Calculations on NaAg2RhF8 [P-1] with DFT-r2SCAN yield a NN Rh–F separation of 1.91 Å, a NN Ag–F separation of 2.16 Å and a NN Na–F separation of 2.16 Å.

Calculations on Tb₃InS₆ [Pnnm] with DFT-r2SCAN yield a NN In–S separation of 2.45 Å and a NN Tb–S separation of 2.73 Å.

Calculations on MnTeI [Pmmn] with r²SCAN+rVV10 yield a NN Mn–I separation of 2.75 Å and a NN Mn–Te separation of 2.76 Å.

With r²SCAN+U+rVV10, we obtain for K2SrMnBr6 [P21/c] a NN Mn–Br separation of 2.69 Å, a NN Sr–Br separation of 3.00 Å and a NN K–Br separation of 3.25 Å.

With DFT-r2SCAN, we obtain for Ca₂LaPaN₄ [P2/m] a NN Pa–N separation of 2.25 Å, a NN La–N separation of 2.54 Å and a NN Ca–N separation of 2.55 Å.

Calculations on YCu₅Al [Pnma] with DFT-r2SCAN yield a smallest copper–copper separation d_min of 2.41 Å, a NN Cu–Al separation of 2.50 Å and a NN Y–Cu separation of 2.82 Å.

With DFT-r2SCAN, we obtain for langasite-type La₃Ga₅HfO₁₄ a NN Ga–O separation of 1.80 Å, a NN Hf–O separation of 2.08 Å and a NN La–O separation of 2.43 Å.

With DFT-r2SCAN, we obtain for MnRh2Pt [I-4m2] a NN Mn–Rh separation of 2.71 Å and a NN Rh–Pt separation of 2.71 Å.

Calculations on CsAgBeF4 [P21/m] with DFT-r2SCAN yield a NN Be–F separation of 1.55 Å, a NN Ag–F separation of 2.36 Å and a NN Cs–F separation of 2.94 Å.

With DFT-r2SCAN, we obtain for PtRhO2 [R-3m] a NN Pt–O separation of 2.00 Å and a NN Rh–O separation of 2.03 Å.

Calculations on C30H38S12 [P-1] with r²SCAN+rVV10 yield a NN C–H separation of 1.08 Å, a smallest carbon–carbon separation d_min of 1.35 Å and a NN C–S separation of 1.74 Å.

Calculations on Pd₆Au₅Te [Immm] with DFT-r2SCAN yield a NN Pd–Te separation of 2.64 Å and a NN Pd–Au separation of 2.72 Å.

With DFT-r2SCAN, we obtain for CaLaRu₂Si₂ [P4mm] a NN Ru–Si separation of 2.41 Å, a NN Ca–Ru separation of 3.01 Å and a NN La–Ru separation of 3.08 Å.

With DFT-r2SCAN, we obtain for AmCm₃V₄O₁₆ [C222] a NN V–O separation of 1.71 Å, a NN Am–O separation of 2.39 Å and a shortest Cm–O bond length of 2.39 Å.

With DFT-r2SCAN, we obtain for Mg₂Zn₂Ga₇ [C2/m] a smallest zinc–zinc separation d_min of 2.59 Å, a smallest gallium–gallium separation d_min of 2.60 Å, a NN Zn–Ga separation of 2.63 Å and a NN Mg–Ga separation of 2.78 Å.

With r²SCAN+U, we obtain for Bi₂NiPdO₆ [P2₁/c] a NN Pd–O separation of 2.01 Å, a NN Ni–O separation of 2.06 Å and a NN Bi–O separation of 2.31 Å.

With DFT-r2SCAN, we obtain for Ba₂NdRuO₆ [Fm3̄m] a NN Ru–O separation of 1.95 Å, a NN Nd–O separation of 2.31 Å and a NN Ba–O separation of 3.02 Å.

With r²SCAN+U+rVV10, we obtain for RbMnPuCl6 [P-31c] a NN Mn–Cl separation of 2.55 Å, a NN Pu–Cl separation of 2.72 Å and a NN Rb–Cl separation of 3.23 Å.

With r²SCAN+rVV10, we obtain for BaMgBi₂ [I4/mmm] a NN Mg–Bi separation of 2.96 Å, a smallest bismuth–bismuth separation d_min of 3.30 Å and a NN Ba–Bi separation of 3.64 Å.

Calculations on ZrTeS₄ [Pmn2₁] with r²SCAN+rVV10 yield a NN Zr–S separation of 2.58 Å and a NN Te–S separation of 2.62 Å.

Calculations on CH9Cl2N5 [P21/c] with r²SCAN+rVV10 yield a NN H–N separation of 1.02 Å, a NN C–N separation of 1.32 Å and a NN H–Cl separation of 2.06 Å.

With DFT-r2SCAN, we obtain for Ca₂Pd₆B [P4/mmm] a NN Pd–B separation of 2.08 Å, a smallest palladium–palladium separation d_min of 2.86 Å and a NN Ca–Pd separation of 2.87 Å.

Calculations on Tl₅Pu₃O₁₂ [P6̄2m] with r²SCAN+U yield a NN Pu–O separation of 1.86 Å and a NN Tl–O separation of 2.81 Å.

With DFT-r2SCAN, we obtain for Fe₂Rh [I4/mmm] a smallest iron–iron separation d_min of 2.52 Å and a NN Fe–Rh separation of 2.58 Å.